Compound & Symmetry & Functional & Calculated band gap E$_g$ [eV] & experimental value \\
\hline
SiC & P-3m1 & r2SCAN & 1.51 & SiC (6H, P63mc): band gap 2.86 eV (300 K) \\